DFT results

DFT (r2SCAN) run on Si diffusion along the coincidence interface of Mo(110) with β-Si3N4(0001), 15:2 supercell match, relative rotation 19.5°, with the strain (3.6% and 1.5%) applied to Si3N4 (remark: this method missed its lab check; an idealized interface) finished: Si_Mo–V_Mo pair migration barrier along [-111] = 2.95 eV, Si_Mo–V_Mo pair migration barrier along [1-12] = 2.95 eV, E_m of the Si interstitial/interstitialcy along [-111] = 3.57 eV, E_m of the Si interstitial/interstitialcy along [1-12] = 3.54 eV